G₀W₀@r2SCAN predicts that MgLi₂B₄C₄ [P2/c] has a theoretical band gap by G0W0 of 2.01 eV.